Computed values

compound; symmetry; method; ΔHf [eV atom⁻¹]
C10H7BF2N2O2; P-1; r²SCAN+rVV10; -0.52
Li2SrSiS4; I-42m; DFT (r2SCAN); -1.58